tetragonal Lu2N (space group I41/amd, No. 141) by DFT-PBEsol → volume 18.0 Å3/atom
orthorhombic AcBr2I (space group Cmcm, No. 63) by DFT-PBEsol → volume 32.9 Å3/atom
tetragonal PtZnGe4N4 (space group P42/mcm, No. 132) by PET-MAD-S 1.6 (machine-learned potential) → volume 30.9 Å3/atom
ZrV4Mo (space group F-43m) by DFT-r2SCAN → volume 15.2 Å3/atom
tetragonal Ta2PdSb3 (space group P-4m2, No. 115) by r2SCAN+SOC → volume 20.3 Å3/atom
tetragonal SrCaO2 (space group P4/mmm, No. 123) by OFR2 → volume 15.4 Å3/atom
RbCrF6 (space group R-3) by DFT-HSE06 → volume 16.4 Å3/atom
orthorhombic Al4ZrSiO10 (space group Amm2, No. 38) by rigid-ion Morse (force field) → volume 10.2 Å3/atom
tetragonal BeCd3Se4 (space group I-42m, No. 121) by PET-OMat-S (machine-learned potential) → volume 26.1 Å3/atom
orthorhombic WRhO4 (space group Cmmm, No. 65) by DFT-r2SCAN → volume 10.9 Å3/atom
orthorhombic MgZrCo (space group Cmcm, No. 63), pressure: 6 GPa by DFT (LDA) → volume 16.5 Å3/atom
orthorhombic TiIrSi2 (space group Pmn21, No. 31) by DFT-PBEsol → volume 13.9 Å3/atom
trigonal In6N2P3As (space group P3m1, No. 156) by r2SCAN+SOC → volume 22.6 Å3/atom
monoclinic IrSiSe (space group P21/c, No. 14) by GAM → volume 17.9 Å3/atom
tetragonal VTa (space group P4/nmm, No. 129) by DFT (LDA) → volume 15.0 Å3/atom
BaSrSeSO8 (space group P3m1), -0.5% biaxial strain in the (10-10) plane by DFT-r2SCAN → volume 17.7 Å3/atom